Simulation summary

formula & space group & system & method & result \\
\hline
hexagonal PtNi$_5$ & P$\bar{6}$m2, hexagonal & +0.75% biaxial strain in the (0001) plane & PET-OMat-S (machine-learned potential) & minimum optical phonon frequency ω$_{min}$ at the Γ point (imaginary modes negative) 51.72 cm⁻¹ \\
cubic ZrRh$_2$Cu & Fm$\bar{3}$m, cubic & - & DFT (PBEsol) & minimum optical phonon frequency ω$_{min}$ at the Γ point (imaginary modes negative) 153.9 cm⁻¹ \\
tetragonal PdPt$_3$ & I4/mmm, tetragonal & on the lattice of PdCu3 & DFT (r2SCAN) & minimum optical phonon frequency ω$_{min}$ at the Γ point (imaginary modes negative) 182.6 cm⁻¹; phonon-limited basal-plane resistivity at 300 K 4.976 μΩ cm; phonon resistivity ρ$_{ph}$ parallel to c at T = 300 K 6.864 μΩ cm; EPC constant λ 0.340; average distance an electron travels between collisions at 300 K 10.07 nm \\
NbIrCo & P63/mmc & at 8 GPa & DFT (r2SCAN) & minimum optical phonon frequency ω$_{min}$ at the Γ point (imaginary modes negative) 118.8 cm⁻¹ \\
Cu5InF8 & I-4 & - & DFT (PBEsol) & minimum optical phonon frequency ω$_{min}$ at the Γ point (imaginary modes negative) -83.44 cm⁻¹ \\
orthorhombic Ca$_4$N$_2$Se & Cmcm, orthorhombic & - & DFT (PBEsol) & minimum optical phonon frequency ω$_{min}$ at the Γ point (imaginary modes negative) 74.82 cm⁻¹ \\
monoclinic TiPt$_2$S$_6$ & C2/m, monoclinic & - & rVV10 & minimum optical phonon frequency ω$_{min}$ at the Γ point (imaginary modes negative) -151.6 cm⁻¹ \\
rhombohedral LuAl$_2$Ga$_2$N$_5$ & R3m, rhombohedral & - & DFT (PBEsol) & minimum optical phonon frequency ω$_{min}$ at the Γ point (imaginary modes negative) 43.65 cm⁻¹; mean clamped-ion dielectric constant 5.959; directionally averaged long-wavelength refractive index 2.441; birefringence Δn (n$_e$ − n$_o$) -0.123 \\